formula & case & method & remark & result \\
\hline
pristine (100) surface of TiN & reaction Co(CO)3(NO) → Co(CO)3* + NO* at a full inhibitor layer of aniline (bound by aniline → C6H6N* + ½ H2; 4.5 per nm²), lateral cell area 1.78 nm², under 10 Pa of gas & transition-state theory on r²SCAN+rVV10 & not checked against measurements; a higher saddle may lie on the way; no saddle was found; the product can fall back, so it assumes a further step that takes 1 s; the products lie above the transition state; with estimated vibrations & log10(net TOF / s⁻¹) at 150 °C, without competing reactions -33.0; log10(net TOF / s⁻¹) at 250 °C, without competing reactions -29.6; log10(net TOF / s⁻¹) at 350 °C, without competing reactions -27.3 \\
amorphous HfO2 with 6.7 OH per nm² & reaction [C4H9S]* + GaMe3 → Me* + [C4H9S]GaMe2 (GaMe3 = trimethylgallium) at a full inhibitor layer of butanethiol (bound by BuSH + OH* → C4H9S* + H2O; 3.3 per nm²), less one molecule per cell,, 1.19 nm² cell, gas at 10 Pa & transition-state theory on r²SCAN+rVV10 & not checked against measurements; no saddle was found; one patch of a glass that a learned potential made; the products lie above the transition state; with estimated vibrations & log10(net TOF / s⁻¹) at 150 °C, without competing reactions -15.6; log10(net TOF / s⁻¹) at 250 °C, without competing reactions -11.5; log10(net TOF / s⁻¹) at 350 °C, without competing reactions -8.7 \\
bare Cu(111) surface & reaction [C6H6N]* + Ru(dmpd)2 → dmpd* + [C6H6N]Ru(dmpd) (Ru(dmpd)2 = bis(2,4-dimethylpentadienyl)ruthenium) at a full inhibitor layer of aniline (bound by aniline → C6H6N* + ½ H2; 5.4 per nm²), less one molecule per cell,, lateral cell area 1.48 nm², under 10 Pa of gas & transition-state theory on optB88-vdW//r²SCAN+rVV10 & not checked against measurements; a higher saddle may lie on the way; a surface atom is drawn up, over an unknown barrier; no saddle was found; the products lie above the transition state; with estimated vibrations & log10(net TOF / s⁻¹) at 150 °C, without competing reactions -35.3; log10(net TOF / s⁻¹) at 250 °C, without competing reactions -28.2; log10(net TOF / s⁻¹) at 350 °C, without competing reactions -23.4 \\
bare W(110) & reaction HfCl4 → HfCl3* + Cl* at a full inhibitor layer of aniline (bound by aniline → C6H6N* + ½ H2; 2.7 per nm²), 1.48 nm² cell, gas at 10 Pa & transition-state theory on optB88-vdW//r²SCAN+rVV10 & not checked against measurements; from a constrained structure, not a true saddle; the product can fall back, so it assumes a further step that takes 1 s; the top may be a constrained point on the way into the layer; with estimated vibrations & log10(net TOF / s⁻¹) at 150 °C, without competing reactions -2.6; log10(net TOF / s⁻¹) at 250 °C, without competing reactions -4.8; log10(net TOF / s⁻¹) at 350 °C, without competing reactions -6.2 \\
bare Co(0001) & reaction CoCp(CO)2 → Co(C5H5)(CO)* + CO* (CoCp(CO)2 = dicarbonyl(cyclopentadienyl)cobalt) at a full inhibitor layer of (dimethylamino)trimethylsilane (bound by SiMe3(NMe2) → SiC5H14N* + ½ H2; 2.0 per nm²), 1.47 nm² cell, gas at 10 Pa & transition-state theory on rev-vdW-DF2//r²SCAN+rVV10 & not checked against measurements; from a constrained structure, not a true saddle; the product can fall back, so it assumes a further step that takes 1 s; with estimated vibrations & log10(net TOF / s⁻¹) at 150 °C, without competing reactions 1.5; log10(net TOF / s⁻¹) at 250 °C, without competing reactions 1.2; log10(net TOF / s⁻¹) at 350 °C, without competing reactions -0.5 \\
Si(100)-(2×1), with one OH and one H on each dimer, and every OH on the same side of the row & reaction Si-H* + Ru(dmbd)(CO)3 → Si-Ru(CO)3(dmbd·H)* (Ru(dmbd)(CO)3 = tricarbonyl(2,3-dimethylbutadiene)ruthenium), 1.18 nm² cell, gas at 10 Pa & transition-state theory on ωB97M-V//r²SCAN+rVV10 & r2SCAN+rVV10 missed its lab check on sticking probabilities; the product can fall back, so it assumes a further step that takes 1 s; the saddle may be that of another motion; with estimated vibrations & log10(net TOF / s⁻¹) at 150 °C, without competing reactions -13.1; log10(net TOF / s⁻¹) at 250 °C, without competing reactions -11.5; log10(net TOF / s⁻¹) at 350 °C, without competing reactions -12.0; log10(net TOF / s⁻¹) at 450 °C, without competing reactions -12.4 \\
bare Ru(0001) & reaction MeSO3H → CH3O3S* + H* (by C-H scission; MeSO3H = methanesulfonic acid), 1.01 nm² cell, gas at 10 Pa & transition-state theory on optB88-vdW//r²SCAN+rVV10 & r2SCAN+rVV10 missed its lab check on sticking probabilities; a lower, reacted state exists; assumes that the H is carried off; with estimated vibrations & log10(net TOF / s⁻¹) at 150 °C, without competing reactions 2.9; log10(net TOF / s⁻¹) at 250 °C, without competing reactions 2.3; log10(net TOF / s⁻¹) at 350 °C, without competing reactions 1.9; log10(net TOF / s⁻¹) at 450 °C, without competing reactions 1.7 \\
a-Ta₂O₅ (4.7 OH/nm²) & reaction O-[C3H9Si]* + MoCl5 → O-MoCl4* + [C3H9Si]Cl at a full inhibitor layer of (dimethylamino)trimethylsilane (bound by SiMe3(NMe2) + H* → SiC3H9* + C2H7N; 3.9 per nm²), lateral cell area 1.27 nm², under 10 Pa of gas & transition-state theory on r²SCAN+rVV10 & not checked against measurements; a higher saddle may lie on the way; an unconfirmed saddle; one patch of a glass that a learned potential made; other bonds change too; the slab has a lower form; with estimated vibrations & log10(net TOF / s⁻¹) at 550 °C, without competing reactions -15.2 \\
a-SiO₂ (4.1 OH/nm²) & reaction O-H* + Ru(EtCp)(dmpd) → O-Ru(EtCp)* + Hdmpd (Ru(EtCp)(dmpd) = (2,4-dimethylpentadienyl)(ethylcyclopentadienyl)ruthenium) at a full inhibitor layer of (dimethylamino)trimethylsilane (bound by SiMe3(NMe2) + H* → SiC3H9* + C2H7N; 2.8 per nm²), less one molecule per cell,, lateral cell area 1.45 nm², under 10 Pa of gas & transition-state theory on HSE06-D3(BJ)//r²SCAN+rVV10 & not checked against measurements; from a constrained structure, not a true saddle; one patch of a glass that a learned potential made; the slab has a lower form; the top may be a constrained point on the way into the layer; with estimated vibrations & log10(net TOF / s⁻¹) at 150 °C, without competing reactions -16.2; log10(net TOF / s⁻¹) at 250 °C, without competing reactions -13.5; log10(net TOF / s⁻¹) at 350 °C, without competing reactions -11.7 \\
a-InGaZnO₄ (6.9 OH/nm²) & reaction O-H* + MoOCl4 → O-MoOCl3* + HCl, lateral cell area 1.16 nm², under 10 Pa of gas & transition-state theory on rev-vdW-DF2//r²SCAN+rVV10 & this method missed its lab check on sticking probabilities; a higher saddle may lie on the way; an unconfirmed saddle; from a constrained structure, not a true saddle; includes a rearrangement of the surface; one patch of a glass that a learned potential made; other bonds change too; the adsorbed molecule has a nearly broken bond; the slab has a lower form; with estimated vibrations & log10(net TOF / s⁻¹) at 150 °C, without competing reactions -4.7; log10(net TOF / s⁻¹) at 250 °C, without competing reactions -1.2; log10(net TOF / s⁻¹) at 350 °C, without competing reactions 1.2; log10(net TOF / s⁻¹) at 450 °C, without competing reactions 2.9 \\
disordered RuO2 layer on Ru(0001), with 3.8 OH per nm² (a model of ruthenium's native oxide), carrying the product of WF6 → WF5* + F* (with further changes of bonds) & reaction WF5* + H2 → WHF4* + HF, lateral cell area 1.57 nm², under 10 Pa of gas & transition-state theory on optB88-vdW//r²SCAN+rVV10 & not checked against measurements; its electronic state is in doubt; one patch of a glass that a learned potential made; the precursor's own reaction is doubtful & log10(net TOF / s⁻¹) at 150 °C, without competing reactions -15.5; log10(net TOF / s⁻¹) at 250 °C, without competing reactions -12.0; log10(net TOF / s⁻¹) at 350 °C, without competing reactions -9.7; log10(net TOF / s⁻¹) at 450 °C, without competing reactions -8.0 \\
Ge(100)-(2×1), with one H on each dimer atom & reaction HfCl4 → HfCl3* + Cl*, 1.28 nm² cell, gas at 10 Pa & transition-state theory on HSE06-D3(BJ)//r²SCAN+rVV10 & r2SCAN+rVV10 missed its lab check on sticking probabilities; the product can fall back, so it assumes a further step that takes 1 s; with estimated vibrations & log10(net TOF / s⁻¹) at 150 °C, without competing reactions -18.5; log10(net TOF / s⁻¹) at 250 °C, without competing reactions -17.6; log10(net TOF / s⁻¹) at 350 °C, without competing reactions -16.9; log10(net TOF / s⁻¹) at 450 °C, without competing reactions -16.4 \\
hydroxylated hexagonal La2O3(0001), with 10.0 OH per nm² & reaction HfCl4 → HfCl3* + Cl* at a full inhibitor layer of butanethiol (bound by BuSH + OH* → C4H9S* + H2O; 5.8 per nm²), less one molecule per cell,, 1.20 nm² cell, gas at 10 Pa & transition-state theory on HSE06-D3(BJ)//r²SCAN+rVV10 & not checked against measurements; from a constrained structure, not a true saddle; other bonds change too; the inhibitors move aside, over an unknown barrier; the product can fall back, so it assumes a further step that takes 1 s; the slab has a lower form; the surface has many forms, and lower ones may exist; the top may be a constrained point on the way into the layer; with estimated vibrations & log10(net TOF / s⁻¹) at 150 °C, without competing reactions 2.0; log10(net TOF / s⁻¹) at 250 °C, without competing reactions 1.1; log10(net TOF / s⁻¹) at 350 °C, without competing reactions -0.2 \\
wurtzite ZnO(0001) surface hydroxylated with 5.6 OH/nm² at bridging sites & reaction [C6H6N]* + MoCl5 → Cl* + [C6H6N]MoCl4 at a full inhibitor layer of aniline (bound by aniline + OH* → C6H6N* + H2O; 4.9 per nm²), less one molecule per cell,, lateral cell area 1.44 nm², under 10 Pa of gas & transition-state theory on rev-vdW-DF2//r²SCAN+rVV10 & not checked against measurements; from a constrained structure, not a true saddle; in the adsorbed product the ligand only bridges to the surface; its electronic state is in doubt; other bonds change too; the adsorbed precursor is ionized, so this holds only at about one per cell; the polar slab has an unscreened field; the reference layer relaxed to a lower form; with estimated vibrations & log10(net TOF / s⁻¹) at 250 °C, without competing reactions -11.0; log10(net TOF / s⁻¹) at 400 °C, without competing reactions -8.7; log10(net TOF / s⁻¹) at 550 °C, without competing reactions -7.2 \\
β-Si3N4(0001) with 6.0 OH and 6.0 NH per nm², carrying the product of O-H* + Ru(cymene)(chd) → O-Ru(cymene)(chd·H)* & reaction Ru(cymene)(chd·H)* + H2 → Ru(chd·H)(H2)* + cymene, lateral cell area 1.50 nm², under 10 Pa of gas & transition-state theory on rev-vdW-DF2//r²SCAN+rVV10 & not checked against measurements; a lower path may exist; from a constrained structure, not a true saddle; the slab has a lower form; with estimated vibrations & log10(net TOF / s⁻¹) at 150 °C, without competing reactions -14.0; log10(net TOF / s⁻¹) at 250 °C, without competing reactions -10.3; log10(net TOF / s⁻¹) at 350 °C, without competing reactions -7.9; log10(net TOF / s⁻¹) at 450 °C, without competing reactions -6.1 \\
m-ZrO₂(1̄11) hydroxylated with 4.5 bridging OH nm⁻² & reaction O-H* + Ru(C6H6)(chd) → O-Ru(C6H6)(chd·H)* (Ru(C6H6)(chd) = (benzene)(1,3-cyclohexadiene)ruthenium), lateral cell area 1.33 nm², under 10 Pa of gas & transition-state theory on r²SCAN+rVV10 & this method missed its lab check on sticking probabilities; a lower path may exist; the product can fall back, so it assumes a further step that takes 1 s; the saddle may be that of another motion; with estimated vibrations & log10(net TOF / s⁻¹) at 150 °C, without competing reactions -15.1; log10(net TOF / s⁻¹) at 250 °C, without competing reactions -15.1; log10(net TOF / s⁻¹) at 350 °C, without competing reactions -15.1; log10(net TOF / s⁻¹) at 450 °C, without competing reactions -15.2 \\
bare C54-TiSi2(001) & reaction Hf(NMe2)4 → C8H23HfN4* + H* (by C-H scission; Hf(NMe2)4 = tetrakis(dimethylamido)hafnium) at a full inhibitor layer of pyridine (bound by pyridine → C5H4N* + H*; 3.8 per nm²), 1.57 nm² cell, gas at 10 Pa & transition-state theory on r²SCAN+rVV10 & not checked against measurements; assumes that the H is carried off; the slab has a lower form; with estimated vibrations & log10(net TOF / s⁻¹) at 150 °C, without competing reactions -27.6; log10(net TOF / s⁻¹) at 250 °C, without competing reactions -23.7; log10(net TOF / s⁻¹) at 350 °C, without competing reactions -21.0 \\
AlN(0001), with NH2 on three in four of the top Al atoms and NH3 on the rest, carrying the product of Mo(cht)(CO)3 → Mo(cht)(CO)2* + CO & reaction Mo(cht)(CO)2* + H2 → MoH(CO)2(cht·H)* (and then MoC9H10O2 leaves to the gas), lateral cell area 1.00 nm², under 10 Pa of gas & transition-state theory on rev-vdW-DF2//r²SCAN+rVV10 & not checked against measurements; an upper limit; the polar slab has an unscreened field & log10(net TOF / s⁻¹) at 150 °C, without competing reactions -14.5; log10(net TOF / s⁻¹) at 250 °C, without competing reactions -11.1; log10(net TOF / s⁻¹) at 350 °C, without competing reactions -8.7; log10(net TOF / s⁻¹) at 450 °C, without competing reactions -7.0 \\
bare CoSi2(111), ending in a Si-Co-Si trilayer & reaction Hf(NMe2)4 → C8H23HfN4* + H* (by C-H scission; Hf(NMe2)4 = tetrakis(dimethylamido)hafnium) at a full inhibitor layer of butanethiol (bound by BuSH → C4H9S* + H*; 3.6 per nm²), 1.10 nm² cell, gas at 10 Pa & transition-state theory on r²SCAN+rVV10 & not checked against measurements; a product has no bond to the surface, and might desorb; assumes that the H is carried off; from a constrained structure, not a true saddle; with estimated vibrations & log10(net TOF / s⁻¹) at 150 °C, without competing reactions -24.2; log10(net TOF / s⁻¹) at 250 °C, without competing reactions -21.2; log10(net TOF / s⁻¹) at 350 °C, without competing reactions -19.2 \\
Si₀.₅Ge₀.₅(100):OH,H with OH on Si and H on Ge in each dimer, alternating sides along the row & reaction O-H* + RuO4 → O-RuO3(OH)*, lateral cell area 1.22 nm², under 10 Pa of gas & transition-state theory on rev-vdW-DF2//r²SCAN+rVV10 & this method missed its lab check on sticking probabilities; a lower path may exist; a lower, reacted state exists; an electron probably moves on adsorption; one random arrangement of the alloy; the product can fall back, so it assumes a further step that takes 1 s; with estimated vibrations & log10(net TOF / s⁻¹) at 150 °C, without competing reactions -7.7; log10(net TOF / s⁻¹) at 250 °C, without competing reactions -8.9; log10(net TOF / s⁻¹) at 350 °C, without competing reactions -9.6; log10(net TOF / s⁻¹) at 450 °C, without competing reactions -10.1 \\
amorphous WO3 with 4.1 OH per nm² (a model of tungsten's native oxide), carrying the product of O-H* + Mo(cht)(CO)3 → O-Mo(CO)3(cht·H)* & reaction Mo(CO)3(cht·H)* + H2 → MoH(CO)3(cht·H)* + H* (with that H on an atom that held the fragment), lateral cell area 1.46 nm², under 10 Pa of gas & transition-state theory on HSE06-D3(BJ)//r²SCAN+rVV10 & not checked against measurements; a by-product's leaving isn't counted; a lower path may exist; a product has no bond to the surface, and might desorb; an unconfirmed saddle; one patch of a glass that a learned potential made; other bonds change too; the precursor's own reaction is doubtful; the product can fall back, so it assumes a further step that takes 1 s; with estimated vibrations & log10(net TOF / s⁻¹) at 150 °C, without competing reactions -11.0; log10(net TOF / s⁻¹) at 250 °C, without competing reactions -11.0; log10(net TOF / s⁻¹) at 350 °C, without competing reactions -11.1; log10(net TOF / s⁻¹) at 450 °C, without competing reactions -11.2 \\
hydroxylated rutile SnO2(110), with 4.7 terminal OH and 4.7 bridging OH per nm² & reaction Ru(dmbd)(CO)3 → Ru(dmbd)(CO)2* + CO (Ru(dmbd)(CO)3 = tricarbonyl(2,3-dimethylbutadiene)ruthenium), 1.29 nm² cell, gas at 10 Pa & transition-state theory on HSE06-D3(BJ)//r²SCAN+rVV10 & r2SCAN+rVV10 missed its lab check on sticking probabilities; sensitive to the slab's thickness & log10(net TOF / s⁻¹) at 150 °C, without competing reactions -12.2; log10(net TOF / s⁻¹) at 250 °C, without competing reactions -10.0; log10(net TOF / s⁻¹) at 350 °C, without competing reactions -8.5; log10(net TOF / s⁻¹) at 450 °C, without competing reactions -7.4 \\
amorphous MoO₃ with an OH density of 4.1 nm⁻², as a model of native Mo oxide & reaction C2H5O* + H2O → EtOH + OH* at a full inhibitor layer of ethanol (bound by EtOH + OH* → C2H5O* + H2O; 3.4 per nm²), lateral cell area 1.46 nm², under 10 Pa of gas & transition-state theory on ωB97M-V//r²SCAN+rVV10 & r2SCAN+rVV10 missed its lab check on layers' densities and losses; one patch of a glass that a learned potential made; the loss may only thin the layer & log10(net TOF / s⁻¹) at 150 °C, without competing reactions -4.6; log10(net TOF / s⁻¹) at 250 °C, without competing reactions -3.6; log10(net TOF / s⁻¹) at 350 °C, without competing reactions -3.0; log10(net TOF / s⁻¹) at 450 °C, without competing reactions -2.5 \\
H-terminated 4H-SiC(0001) (one H per surface Si atom) & reaction Si-H* + Ru(PhEt)(Et-chd) → Si-Ru(PhEt)(Et-chd·H)* (Ru(PhEt)(Et-chd) = (1-ethyl-1,4-cyclohexadiene)(ethylbenzene)ruthenium), lateral cell area 0.98 nm², under 10 Pa of gas & transition-state theory on HSE06-D3(BJ)//r²SCAN+rVV10 & r2SCAN+rVV10 missed its lab check on sticking probabilities; a lower path may exist; crowded by its periodic images; its electronic state is in doubt; on the hexagonally stacked one of this polytype's two terraces; the path was followed in a higher electronic state; the product can fall back, so it assumes a further step that takes 1 s; the saddle may be that of another motion; with estimated vibrations & log10(net TOF / s⁻¹) at 150 °C, without competing reactions -27.7; log10(net TOF / s⁻¹) at 250 °C, without competing reactions -22.4; log10(net TOF / s⁻¹) at 350 °C, without competing reactions -18.8; log10(net TOF / s⁻¹) at 450 °C, without competing reactions -16.2 \\